Calculated properties

crystal  symmetry  system  theory  calculated smallest direct gap [eV]
Ca2TiO4  Pbam  -  HSE06  4.334
KNbO3  Amm2, No. 38  shear strain of +3.38% between the [001] and [100] directions  evGW0@r2SCAN  4.795